When a neutral missing In atom in CsInO<sub>2</sub> [No. 194] (32-atom supercell) is calculated with PBEsol, the average nearest-neighbor outward relaxation at the defect site is 0.293 Å and the greatest distance moved by any host atom is 0.298 Å.

When a neutral missing K atom in KHgAs [No. 194] (24-atom supercell) is calculated with r2SCAN, the average nearest-neighbor outward relaxation at the defect site is -0.021 Å and the greatest distance moved by any host atom is 0.114 Å.

We ran PBEsol on a neutral Si-on-Sn antisite (site 3 of 5) in SiSn [Cm] (30-atom cell) and found that its average nearest-neighbor outward relaxation at the defect site is -0.180 Å and its greatest distance moved by any host atom is 0.218 Å.

When a neutral missing Hf atom in Ti<sub>2</sub>HfCN<sub>2</sub> [No. 164] (24-atom supercell) is calculated with r2SCAN, the average nearest-neighbor outward relaxation at the defect site is 0.108 Å and the greatest distance moved by any host atom is 0.109 Å.

We ran r2SCAN on a neutral missing In atom in In<sub>4</sub>Sb<sub>3</sub>P [No. 215] (32-atom supercell) and found that its average nearest-neighbor outward relaxation at the defect site is -0.359 Å and its greatest distance moved by any host atom is 0.458 Å.

When a neutral missing Hg atom in MgHgSe<sub>2</sub> [No. 8] (biaxial ε<sub>∥</sub> = +2% in (10-10) ({211} in cubic indices), 36 atoms/cell) is calculated with LDA, the average nearest-neighbor outward relaxation at the defect site is -0.235 Å and the greatest distance moved by any host atom is 0.319 Å.

We ran PBEsol on a neutral missing B atom in Al<sub>2</sub>BP<sub>3</sub> [No. 119] (30-atom supercell) and found that its average nearest-neighbor outward relaxation at the defect site is 0.134 Å and its greatest distance moved by any host atom is 0.217 Å.

We ran rev-vdW-DF2 on a neutral missing W atom in WMoTe<sub>4</sub> [No. 187] (24-atom supercell) and found that its average nearest-neighbor outward relaxation at the defect site is -0.074 Å and its greatest distance moved by any host atom is 0.274 Å.

We ran PBE on neutral antisite Mg on the Zn sublattice in MgZn<sub>3</sub>O<sub>4</sub> [No. 221] (32-atom supercell) and found that its average nearest-neighbor outward relaxation at the defect site is -0.027 Å and its greatest distance moved by any host atom is 0.029 Å.

We ran PBE+D3(BJ) on a neutral missing Mo atom (site 1 of 4) in Mo<sub>4</sub>SSe<sub>7</sub> [No. 156] (36-atom supercell) and found that its average nearest-neighbor outward relaxation at the defect site is 0.031 Å and its greatest distance moved by any host atom is 0.178 Å.

When a neutral missing Ge atom in α-PbO2-type germanium dioxide (24-atom supercell) is calculated with PBEsol, the average nearest-neighbor outward relaxation at the defect site is 0.078 Å and the greatest distance moved by any host atom is 0.149 Å.

We ran PBE+D3(BJ) on a neutral missing Mo atom in WMoSe<sub>4</sub> [No. 187] (biaxial ε<sub>∥</sub> = -1.6% on (0001), 24 atoms/cell) and found that its average nearest-neighbor outward relaxation at the defect site is -0.085 Å and its greatest distance moved by any host atom is 0.086 Å.

We ran r2SCAN on neutral antisite Pd on the As sublattice in Pd<sub>5</sub>CdAs [No. 123] (28-atom supercell) and found that its average nearest-neighbor outward relaxation at the defect site is 0.090 Å and its greatest distance moved by any host atom is 0.090 Å.

When neutral antisite Pt on the Cu sublattice in PtCu<sub>2</sub> [No. 139] (27-atom supercell) is calculated with r2SCAN, the average nearest-neighbor outward relaxation at the defect site is -0.002 Å and the greatest distance moved by any host atom is 0.274 Å.

When a neutral Hg-on-Cd antisite in CdHgTe2 [P-4m2] (32-atom cell) is calculated with PBEsol, the average nearest-neighbor outward relaxation at the defect site is 0.006 Å and the greatest distance moved by any host atom is 0.006 Å.

When a neutral missing Sc atom in ScAl<sub>3</sub>C<sub>3</sub> [No. 194] (56-atom supercell) is calculated with PBE, the average nearest-neighbor outward relaxation at the defect site is 0.097 Å and the greatest distance moved by any host atom is 0.310 Å.

We ran PBEsol on a neutral missing Cu atom in PtCuSn<sub>2</sub> [No. 187] (32-atom supercell) and found that its average nearest-neighbor outward relaxation at the defect site is -0.073 Å and its greatest distance moved by any host atom is 0.103 Å.

When a neutral missing Zr atom (next to 2 C and 4 N) in Zr<sub>2</sub>CN [No. 47] (biaxial ε<sub>∥</sub> = +3% in (100) ({110} in cubic indices), 32 atoms/cell) is calculated with PBEsol, the average nearest-neighbor outward relaxation at the defect site is 0.132 Å and the greatest distance moved by any host atom is 0.147 Å.

We ran PBE+D3(BJ) on a neutral missing Se atom (site 2 of 5) in Ga<sub>8</sub>Se<sub>5</sub>S<sub>3</sub> [No. 8] (32-atom supercell) and found that its average nearest-neighbor outward relaxation at the defect site is -0.235 Å and its greatest distance moved by any host atom is 0.247 Å.

When a neutral missing S atom (site 1 of 4) in W<sub>3</sub>MoS<sub>8</sub> [No. 187] (48-atom supercell) is calculated with PBE+D3(BJ), the average nearest-neighbor outward relaxation at the defect site is -0.046 Å and the greatest distance moved by any host atom is 0.052 Å.

We ran PBE on neutral antisite Ti on the Mo sublattice in TiMoN<sub>2</sub> [No. 187] (36-atom supercell) and found that its average nearest-neighbor outward relaxation at the defect site is 0.000 Å and its greatest distance moved by any host atom is 0.022 Å.

We ran PBE on a neutral missing Ir atom in Ir<sub>2</sub>ZnSi<sub>2</sub> [No. 164] (30-atom supercell) and found that its average nearest-neighbor outward relaxation at the defect site is -0.170 Å and its greatest distance moved by any host atom is 0.657 Å.

We ran PBE on a neutral Zr vacancy in BaZrO3 [I4/mcm] (30-atom cell) and found that its average nearest-neighbor outward relaxation at the defect site is 0.095 Å and its greatest distance moved by any host atom is 0.167 Å.

We ran r2SCAN on a neutral Sb-on-Al antisite (next to 3 As and 1 Sb) in Al2AsSb [R3m] (28-atom cell) and found that its average nearest-neighbor outward relaxation at the defect site is 0.263 Å and its greatest distance moved by any host atom is 0.347 Å.